Q: What does HSE06-D3(BJ)//r2SCAN+rVV10 give for the reaction EtOH → OEt* + H* (by O-H scission; EtOH = ethanol) on a-HfO2 with a surface OH coverage of 6.7 per nm² (1.19 nm² cell) (remark: r2SCAN+rVV10 missed its lab check on barriers; one patch of a glass that a learned potential made)?
A: The activation barrier (from the adsorbed state) is 0.59 eV and the transition-state energy (relative to the separated reactants) is -0.57 eV.

Task: estimate the HSE06 on r2SCAN geometries result for a Ga atom (bonded to 5 O; 3.74 Å from the defect) at interstitial H (charge -1; as H on metal; nearest metals Ga at 1.6 Å, In at 2.1 Å, Zn at 2.6 Å, Zn at 3.2 Å and Zn at 3.3 Å) in amorphous InGaZnO4 (cooled at 3 K/ps) (remark: such values missed their lab check; a learned potential made the glass; usually not the lowest form at this charge; includes a lasting rearrangement of the glass).
Answer: quadrupole coupling C_Q of ⁷¹Ga 23.4 MHz

Task: estimate the RPBE//r2SCAN+rVV10 result for the etch step (*O)SiF3 + FNO(g) → *ONO + SiF4(g) (FNO breaking the last Si-O back bond; once the site has reacted with 2 HF) on a-SiO2 surface with OH coverage of 4.1 nm⁻² (at the Si that starts bonded to F at 1.56, F at 1.57, F at 1.57 and O at 1.60 Å, whose 1.60 Å bond breaks, 1.45 nm² cell) (remark: r2SCAN+rVV10 missed its lab check on barriers; a lower path may exist; one patch of a glass that a learned potential made; one site of one small amorphous model; the surface is metastable, as it has a lower form).
Answer: activation barrier (from the adsorbed state) 0.43 eV, transition-state energy (relative to the separated reactants) 0.43 eV, reverse barrier (from an intermediate) -0.10 eV and overall barrier (largest rise from any state to a later one, desorption included) 0.53 eV

Q: What does RPA+rSE@PBEsol//r2SCAN+rVV10 give for AlMe2Cl adsorbed on fluorinated β-Ga2O3(010), with 2.9 terminal F and 8.7 bridging F per nm² (coverage 0.73 per nm², intact) (remark: not checked against measurements; counts from the monomer, though the vapour can be largely dimers; the surface is metastable, as it has a lower form; at best metastable, as a reacted form is lower in r2SCAN+rVV10)?
A: The adsorption energy (negative if bound) is -2.17 eV.